{"compound": "β-Si3N4(0001) with 6.0 NH2 and 6.0 NH per nm²", "system": "band of the scissor of NH2 bonded to Si (3 modes per cell) at the reacting site before the step N-H* + Ru(EtCp)(dmpd) → N-Ru(EtCp)* + Hdmpd (dmpd = 2,4-dimethylpentadienyl), 1.5 nm² cell", "method": "rev-vdW-DF2", "remark": "not checked against measurements", "IR intensity per cell with the field normal to the surface [km/mol]": 86}